Computed values

Q: What does a learned potential, on slabs that it relaxed and DFT didn't give for Ti4AlPbC2 [P63/mmc, #194] (face: (0 0 1))?
A: The area-weighted surface energy of the Wulff shape (MLIP-relaxed slabs, no DFT relaxation) is 1.92 J m⁻², the Wulff area fraction of the main facet family from slabs relaxed with a machine-learning potential but not with DFT is 32 %, the equilibrium morphology flatness from MLFF-optimised slabs without DFT re-optimisation is 1.17, the Wulff shape elongation (MLIP-relaxed slabs, no DFT relaxation) is 1, the Wulff particle sphericity Ψ (surface slabs relaxed by a machine-learning force field, not DFT) is 0.92 and the {001} contribution to the surface area of the equilibrium crystal shape (ECS), from slabs optimized with an ML potential rather than DFT is 28 %.

Q: What does a learned potential, on slabs that it relaxed and DFT didn't give for Sc3Ga5O12 [Ia-3d]?
A: The area-weighted surface energy of the Wulff shape (MLIP-relaxed slabs, no DFT relaxation) is 1.70 J m⁻², the Wulff area fraction of the main facet family from slabs relaxed with a machine-learning potential but not with DFT is 78 %, the equilibrium morphology flatness from MLFF-optimised slabs without DFT re-optimisation is 1, the Wulff shape elongation (MLIP-relaxed slabs, no DFT relaxation) is 1 and the Wulff particle sphericity Ψ (surface slabs relaxed by a machine-learning force field, not DFT) is 0.96.

Task: estimate the a learned potential, on slabs that it relaxed and DFT didn't result for PbNbF7 [Pa-3, #205].
Answer: area-weighted surface energy of the Wulff shape (MLIP-relaxed slabs, no DFT relaxation) 0.34 J m⁻², Wulff area fraction of the main facet family from slabs relaxed with a machine-learning potential but not with DFT 96 %, equilibrium morphology flatness from MLFF-optimised slabs without DFT re-optimisation 1, Wulff shape elongation (MLIP-relaxed slabs, no DFT relaxation) 1 and Wulff particle sphericity Ψ (surface slabs relaxed by a machine-learning force field, not DFT) 0.92

Task: estimate the a learned potential, on slabs that it relaxed and DFT didn't result for Mn5Ge4O18 [C2/m].
Answer: area-weighted surface energy of the Wulff shape (MLIP-relaxed slabs, no DFT relaxation) 0.85 J m⁻², Wulff area fraction of the main facet family from slabs relaxed with a machine-learning potential but not with DFT 37 %, equilibrium morphology flatness from MLFF-optimised slabs without DFT re-optimisation 1.04, Wulff shape elongation (MLIP-relaxed slabs, no DFT relaxation) 1.91 and Wulff particle sphericity Ψ (surface slabs relaxed by a machine-learning force field, not DFT) 0.82

Task: estimate the a learned potential, on slabs that it relaxed and DFT didn't result for CsFeTi2O6 [Immm, #71].
Answer: area-weighted surface energy of the Wulff shape (MLIP-relaxed slabs, no DFT relaxation) 0.73 J m⁻², Wulff area fraction of the main facet family from slabs relaxed with a machine-learning potential but not with DFT 29 %, equilibrium morphology flatness from MLFF-optimised slabs without DFT re-optimisation 1.58, Wulff shape elongation (MLIP-relaxed slabs, no DFT relaxation) 1.25 and Wulff particle sphericity Ψ (surface slabs relaxed by a machine-learning force field, not DFT) 0.88

Task: estimate the a learned potential, on slabs that it relaxed and DFT didn't result for Ga7As5Se3 [P213, #198].
Answer: area-weighted surface energy of the Wulff shape (MLIP-relaxed slabs, no DFT relaxation) 0.74 J m⁻², Wulff area fraction of the main facet family from slabs relaxed with a machine-learning potential but not with DFT 100 %, equilibrium morphology flatness from MLFF-optimised slabs without DFT re-optimisation 1, Wulff shape elongation (MLIP-relaxed slabs, no DFT relaxation) 1 and Wulff particle sphericity Ψ (surface slabs relaxed by a machine-learning force field, not DFT) 0.90

Q: What does a learned potential, on slabs that it relaxed and DFT didn't give for K2TlIn9Ga6O24 [C2/m, #12]?
A: The area-weighted surface energy of the Wulff shape (MLIP-relaxed slabs, no DFT relaxation) is 0.76 J m⁻², the Wulff area fraction of the main facet family from slabs relaxed with a machine-learning potential but not with DFT is 60 %, the equilibrium morphology flatness from MLFF-optimised slabs without DFT re-optimisation is 2.73, the Wulff shape elongation (MLIP-relaxed slabs, no DFT relaxation) is 1.01 and the Wulff particle sphericity Ψ (surface slabs relaxed by a machine-learning force field, not DFT) is 0.74.

Q: What does a learned potential, on slabs that it relaxed and DFT didn't give for HfSnSeS2 [Pnma]?
A: The area-weighted surface energy of the Wulff shape (MLIP-relaxed slabs, no DFT relaxation) is 0.33 J m⁻², the Wulff area fraction of the main facet family from slabs relaxed with a machine-learning potential but not with DFT is 41 %, the equilibrium morphology flatness from MLFF-optimised slabs without DFT re-optimisation is 1.26, the Wulff shape elongation (MLIP-relaxed slabs, no DFT relaxation) is 2.43 and the Wulff particle sphericity Ψ (surface slabs relaxed by a machine-learning force field, not DFT) is 0.81.

Q: What does a learned potential, on slabs that it relaxed and DFT didn't give for CsTi2Ru4As2 [I4/mmm, #139]?
A: The area-weighted surface energy of the Wulff shape (MLIP-relaxed slabs, no DFT relaxation) is 0.89 J m⁻², the Wulff area fraction of the main facet family from slabs relaxed with a machine-learning potential but not with DFT is 59 %, the equilibrium morphology flatness from MLFF-optimised slabs without DFT re-optimisation is 3.47, the Wulff shape elongation (MLIP-relaxed slabs, no DFT relaxation) is 1 and the Wulff particle sphericity Ψ (surface slabs relaxed by a machine-learning force field, not DFT) is 0.74.

Q: What does a learned potential, on slabs that it relaxed and DFT didn't give for AgNiO2 [P1, #1]?
A: The area-weighted surface energy of the Wulff shape (MLIP-relaxed slabs, no DFT relaxation) is 0.61 J m⁻², the Wulff area fraction of the main facet family from slabs relaxed with a machine-learning potential but not with DFT is 59 %, the equilibrium morphology flatness from MLFF-optimised slabs without DFT re-optimisation is 2.92, the Wulff shape elongation (MLIP-relaxed slabs, no DFT relaxation) is 1.04 and the Wulff particle sphericity Ψ (surface slabs relaxed by a machine-learning force field, not DFT) is 0.74.

Q: What does a learned potential, on slabs that it relaxed and DFT didn't give for La6Co11Ga3 [I-42m, #121]?
A: The area-weighted surface energy of the Wulff shape (MLIP-relaxed slabs, no DFT relaxation) is 1.38 J m⁻², the Wulff area fraction of the main facet family from slabs relaxed with a machine-learning potential but not with DFT is 29 %, the equilibrium morphology flatness from MLFF-optimised slabs without DFT re-optimisation is 1.38, the Wulff shape elongation (MLIP-relaxed slabs, no DFT relaxation) is 1 and the Wulff particle sphericity Ψ (surface slabs relaxed by a machine-learning force field, not DFT) is 0.94.

Task: estimate the a learned potential, on slabs that it relaxed and DFT didn't result for Sr3Ag5 [R-3m, #166].
Answer: area-weighted surface energy of the Wulff shape (MLIP-relaxed slabs, no DFT relaxation) 0.54 J m⁻², Wulff area fraction of the main facet family from slabs relaxed with a machine-learning potential but not with DFT 50 %, equilibrium morphology flatness from MLFF-optimised slabs without DFT re-optimisation 2.28, Wulff shape elongation (MLIP-relaxed slabs, no DFT relaxation) 1 and Wulff particle sphericity Ψ (surface slabs relaxed by a machine-learning force field, not DFT) 0.83

Task: estimate the a learned potential, on slabs that it relaxed and DFT didn't result for stannite Ag2ZnSnTe4 (face: (0 0 1)).
Answer: area-weighted surface energy of the Wulff shape (MLIP-relaxed slabs, no DFT relaxation) 0.42 J m⁻², Wulff area fraction of the main facet family from slabs relaxed with a machine-learning potential but not with DFT 26 %, equilibrium morphology flatness from MLFF-optimised slabs without DFT re-optimisation 1.22, Wulff shape elongation (MLIP-relaxed slabs, no DFT relaxation) 1, Wulff particle sphericity Ψ (surface slabs relaxed by a machine-learning force field, not DFT) 0.95 and {001} contribution to the surface area of the equilibrium crystal shape (ECS), from slabs optimized with an ML potential rather than DFT 22 %

Q: What does a learned potential, on slabs that it relaxed and DFT didn't give for Ba3Mo2O7 [I4/mmm, #139]?
A: The area-weighted surface energy of the Wulff shape (MLIP-relaxed slabs, no DFT relaxation) is 1.03 J m⁻², the Wulff area fraction of the main facet family from slabs relaxed with a machine-learning potential but not with DFT is 50 %, the equilibrium morphology flatness from MLFF-optimised slabs without DFT re-optimisation is 1.88, the Wulff shape elongation (MLIP-relaxed slabs, no DFT relaxation) is 1 and the Wulff particle sphericity Ψ (surface slabs relaxed by a machine-learning force field, not DFT) is 0.84.

Q: What does a learned potential, on slabs that it relaxed and DFT didn't give for NbTe2 [Cmcm, #63]?
A: The area-weighted surface energy of the Wulff shape (MLIP-relaxed slabs, no DFT relaxation) is 0.49 J m⁻², the Wulff area fraction of the main facet family from slabs relaxed with a machine-learning potential but not with DFT is 41 %, the equilibrium morphology flatness from MLFF-optimised slabs without DFT re-optimisation is 2.05, the Wulff shape elongation (MLIP-relaxed slabs, no DFT relaxation) is 1.16 and the Wulff particle sphericity Ψ (surface slabs relaxed by a machine-learning force field, not DFT) is 0.81.

Task: estimate the a learned potential, on slabs that it relaxed and DFT didn't result for K2Mg3Mo6O16 [P-3m1, #164].
Answer: area-weighted surface energy of the Wulff shape (MLIP-relaxed slabs, no DFT relaxation) 0.84 J m⁻², Wulff area fraction of the main facet family from slabs relaxed with a machine-learning potential but not with DFT 53 %, equilibrium morphology flatness from MLFF-optimised slabs without DFT re-optimisation 2.56, Wulff shape elongation (MLIP-relaxed slabs, no DFT relaxation) 1 and Wulff particle sphericity Ψ (surface slabs relaxed by a machine-learning force field, not DFT) 0.79

Q: What does a learned potential, on slabs that it relaxed and DFT didn't give for Y3O [R-3c, #167]?
A: The area-weighted surface energy of the Wulff shape (MLIP-relaxed slabs, no DFT relaxation) is 1.12 J m⁻², the Wulff area fraction of the main facet family from slabs relaxed with a machine-learning potential but not with DFT is 46 %, the equilibrium morphology flatness from MLFF-optimised slabs without DFT re-optimisation is 1, the Wulff shape elongation (MLIP-relaxed slabs, no DFT relaxation) is 1.12 and the Wulff particle sphericity Ψ (surface slabs relaxed by a machine-learning force field, not DFT) is 0.96.

Task: estimate the a learned potential, on slabs that it relaxed and DFT didn't result for Sr3IrO6 [P-31c].
Answer: area-weighted surface energy of the Wulff shape (MLIP-relaxed slabs, no DFT relaxation) 0.94 J m⁻², Wulff area fraction of the main facet family from slabs relaxed with a machine-learning potential but not with DFT 43 %, equilibrium morphology flatness from MLFF-optimised slabs without DFT re-optimisation 1, Wulff shape elongation (MLIP-relaxed slabs, no DFT relaxation) 1.11 and Wulff particle sphericity Ψ (surface slabs relaxed by a machine-learning force field, not DFT) 0.94

Task: estimate the a learned potential, on slabs that it relaxed and DFT didn't result for 2H-YCuO2.
Answer: area-weighted surface energy of the Wulff shape (MLIP-relaxed slabs, no DFT relaxation) 1.17 J m⁻², Wulff area fraction of the main facet family from slabs relaxed with a machine-learning potential but not with DFT 59 %, equilibrium morphology flatness from MLFF-optimised slabs without DFT re-optimisation 1, Wulff shape elongation (MLIP-relaxed slabs, no DFT relaxation) 1.52 and Wulff particle sphericity Ψ (surface slabs relaxed by a machine-learning force field, not DFT) 0.91

Task: estimate the a learned potential, on slabs that it relaxed and DFT didn't result for ScGeCl [P4/nmm, #129].
Answer: area-weighted surface energy of the Wulff shape (MLIP-relaxed slabs, no DFT relaxation) 0.56 J m⁻², Wulff area fraction of the main facet family from slabs relaxed with a machine-learning potential but not with DFT 54 %, equilibrium morphology flatness from MLFF-optimised slabs without DFT re-optimisation 2.65, Wulff shape elongation (MLIP-relaxed slabs, no DFT relaxation) 1 and Wulff particle sphericity Ψ (surface slabs relaxed by a machine-learning force field, not DFT) 0.78

Q: What does a learned potential, on slabs that it relaxed and DFT didn't give for alpha-PbO2 [Pbcn, #60]?
A: The area-weighted surface energy of the Wulff shape (MLIP-relaxed slabs, no DFT relaxation) is 0.99 J m⁻², the Wulff area fraction of the main facet family from slabs relaxed with a machine-learning potential but not with DFT is 42 %, the equilibrium morphology flatness from MLFF-optimised slabs without DFT re-optimisation is 1.28, the Wulff shape elongation (MLIP-relaxed slabs, no DFT relaxation) is 1.07 and the Wulff particle sphericity Ψ (surface slabs relaxed by a machine-learning force field, not DFT) is 0.92.

Task: estimate the a learned potential, on slabs that it relaxed and DFT didn't result for M-Nb2O5 [I4/mmm, #139].
Answer: area-weighted surface energy of the Wulff shape (MLIP-relaxed slabs, no DFT relaxation) 0.81 J m⁻², Wulff area fraction of the main facet family from slabs relaxed with a machine-learning potential but not with DFT 74 %, equilibrium morphology flatness from MLFF-optimised slabs without DFT re-optimisation 1, Wulff shape elongation (MLIP-relaxed slabs, no DFT relaxation) 1.63 and Wulff particle sphericity Ψ (surface slabs relaxed by a machine-learning force field, not DFT) 0.82

Q: What does a learned potential, on slabs that it relaxed and DFT didn't give for KBC7 [P6/mmm]?
A: The area-weighted surface energy of the Wulff shape (MLIP-relaxed slabs, no DFT relaxation) is 0.65 J m⁻², the Wulff area fraction of the main facet family from slabs relaxed with a machine-learning potential but not with DFT is 69 %, the equilibrium morphology flatness from MLFF-optimised slabs without DFT re-optimisation is 7.64, the Wulff shape elongation (MLIP-relaxed slabs, no DFT relaxation) is 1 and the Wulff particle sphericity Ψ (surface slabs relaxed by a machine-learning force field, not DFT) is 0.51.

Q: What does a learned potential, on slabs that it relaxed and DFT didn't give for BaFe4B4 [P42/n, #86]?
A: The area-weighted surface energy of the Wulff shape (MLIP-relaxed slabs, no DFT relaxation) is 1.48 J m⁻², the Wulff area fraction of the main facet family from slabs relaxed with a machine-learning potential but not with DFT is 53 %, the equilibrium morphology flatness from MLFF-optimised slabs without DFT re-optimisation is 1, the Wulff shape elongation (MLIP-relaxed slabs, no DFT relaxation) is 1.59 and the Wulff particle sphericity Ψ (surface slabs relaxed by a machine-learning force field, not DFT) is 0.89.